DFT results

| compound | symmetry | system | method | mean density of states in a window of roughly ±0.4 eV centred on EF [states/eV per atom] |
|---|---|---|---|---|
| Pd3Sn2S2 | No. 199 | Bi_Sn defect, 1 out of 8 | HSE06 | 0.259 |